[PBEsol] PdFeTi2Sb2 (I-42d, no. 122), at 2.5 GPa: theoretical smallest direct gap = 0.834 eV
[r²SCAN+rVV10] C6H10Cl4N4Pd (P-1, no. 2) (remark: doubtful): hole mass (harmonic mean over directions) = 4.960 m_e